First-principles data

Crystal; Case; Functional; Remark; Result
C54-TiSi2; Ti-vacancy-assisted migration of Ti-site Zn, path: the lowest for long-range travel along one line; r²SCAN; not checked against measurements; "activation barrier for hopping 3.77 eV; pressure derivative of the migration barrier, dE_m/dP 11.2 Å3; dE_m/dε for in-plane biaxial strain, (001) plane (ε > 0 in tension) -144 meV/%; strain coefficient of the migration energy under uniaxial tension along [100] -22 meV/%"
amorphous In-Ga-Zn oxide (In:Ga:Zn = 10:1:1); "In atom (neighbours O at 2.10, 2.14, 2.18 and 2.27 Å; H at 1.90 Å; nearest metal In at 3.27 Å; 1.9 Å from the defect) at an O vacancy holding one H (charge +1; as H on metal; the missing O was bonded to 3 In; nearest metals In at 2.1 Å, In at 2.2 Å, In at 2.3 Å, In at 3.5 Å and In at 3.8 Å)"; r²SCAN; "not checked against measurements; a learned potential made the glass; without the cell's charged background, about 0.2 eV higher per unit of positive charge; with the core hole its sign may differ"; "initial-state In 1s core-level binding energy shift relative to the In average in the defect-free film 0.69 eV; initial-state indium 1s core-electron binding energy minus that of the same atom without the defect 0.48 eV"
grain-boundary Mn in fcc Cu (Σ13 symmetric tilt, plane (320), axis [001]); sitting substitutionally on Cu positions, solute excess counted as 1.45 solute atoms per nm²; PBEsol + Landauer transport; "the same calculation in r2SCAN missed its lab check on pure metals' clean boundaries; what a magnetic solute adds depends strongly on the functional; may not be converged"; "excess specific resistance relative to the clean boundary 0.060 fΩ m²; AR 0.176 fΩ m²; mean electron reflectance 17.0 %; Landauer–Büttiker conductance per unit area 0.9678 ×10¹⁵ S/m²"
SiO2/Si(001) interface (model 3); Si dangling bond (backed by three Si, a centre of the Pb family) with added SH near the interface, 0.9 Å deep in Si, measured from interface 1; r²SCAN; "one site in one model; shallow levels aren't counted; a lower structure may be missing"; stable defect charge state q from VBM to CBM of Si 0.00 e
gaseous C6H5Cl; name: chlorobenzene; B2GP-PLYP-D3(BJ)//ωB97X-D3(BJ); -; "IE_v 9.15 eV; adiabatic ionization energy 8.95 eV"
gas-phase reaction GaFCl2 → GaCl2 + F; -; ωB97M-V//PBE0-D3(BJ); not checked against measurements; "bond-breaking enthalpy at 298 K 500.8 kJ mol⁻¹; ΔGr at 298 K and 1 bar 460 kJ mol⁻¹; ΔGr at 500 K and 1 bar 432 kJ mol⁻¹; ΔGr at 700 K and 1 bar 404 kJ mol⁻¹"
AlN; Mg substitutional on Al, chemical potentials referenced to the elemental phases; r²SCAN with HSE06 band edges; not checked against measurements; "midgap formation energy 1.82 eV; preferred defect charge q with the electron chemical potential at mid-gap -1 e"
Al(CH3)BrCl* dissociation to AlBrCl* + CH3* on Al3Ta(110)-Al; -; RPBE//rev-vdW-DF2; this method puts whole depositions too far uphill; energy of reaction with all species adsorbed separately 0.50 eV